compound; system; theory; remark; ¹⁷O NMR quadrupolar coupling parameter C_Q [MHz]; EFG asymmetry parameter η
InGaZnO₄ (amorphous, low density, 5.24 g/cm³); "O atom (bonded to 2 Ga and 1 Zn; 2.65 Å from the defect) at an O vacancy (charge 0; the missing O was bonded to 2 Ga and 1 Zn; nearest metals Ga at 1.6 Å, Ga at 1.7 Å, Zn at 2.6 Å, Ga at 3.3 Å and Zn at 3.5 Å)"; r2SCAN; "such values missed their lab check; a learned potential made the glass; the sign means little, as η is near 1"; -4.37; 0.90